Task: estimate the r²SCAN with HSE06 band edges result for a Nb dopant on a W site in scheelite-type BaWO4 (remark: further charges may be stable).
Answer: N_unpaired (q = +1) 0.00, N_unpaired (q = 0) 1 and N_unpaired (q = -1) 0.00